First-principles data

- Au2Al in Fm-3m, No. 225, (110) face, 12.7 Å thin film: rev-vdW-DF2 work function 5.03 eV
- Sn5STe4 in R-3m, No. 166, (11-20) face, 6.6 Å thin film: r²SCAN electron affinity 4.08 eV
- Sr2CoNbO6 in Fm-3m, Sn substituting for Co, 1 in 4: GAM (remark: doubtful: the cells may be in different spin or electronic states, so their differences needn't come from the stated change) substitution energy -5.20 eV
- Mg2Pb5S7 in C2/m, No. 12, neutral native S interstitial (S_i), supercell size: 42 atoms: SCAN calculated widest gap near the Fermi level 0.507 eV, calculated gap between filled and empty levels 0.507 eV
- RbK2Ag3C6 in C2/m, No. 12: TM volume 24.1 Å³/atom
- Ti3NbNi4 in I4mm, No. 107: PET-OMat-S (machine-learned potential) volume 13.8 Å³/atom
- Pd6SnBi2 in Cm, No. 8: optB88-vdW density of states within about 0.4 eV of the Fermi level 0.391 states/eV per atom
- Ca4AgCuN2 in Amm2, (010) surface, 3.5 Å film: HISS calculated smallest direct gap 0.613 eV
- Nb3TeCl7 in P-3m1, No. 164, nanosheet, 2 ML: r2SCAN+D3(BJ) hole mass (harmonic mean over directions) 2.774 m_e
- Ca6Mg2N in Fm-3m, No. 225, (111) face, 11.8 Å thin film: HSEsol density of states within about 0.2 eV of the Fermi level 0.747 states/eV per atom
- Fr2TaOCl5 in I4mm, No. 107, (100) face, 10.6 Å thin film: HSE06 calculated smallest direct gap 4.002 eV
- BaMgO2 in P4/nmm, No. 129, (100) face, 5.9 Å thin film: r2SCAN+D4 calculated smallest direct gap 2.967 eV
- CsLiCdO2 in C2/m, No. 12: HSE06 calculated widest gap near the Fermi level 2.905 eV, calculated gap between filled and empty levels 2.905 eV
- V2WCr3 in Cmmm, No. 65: MACE-MPA-0 (machine-learned potential) volume 13.1 Å³/atom
- Sc2Mn2Fe3CoC2 in Fmmm: PBEsol net moment 0.40 μB/atom
- orthorhombic RuB2: HSE06 density of states within about 0.2 eV of the Fermi level 0.113 states/eV per atom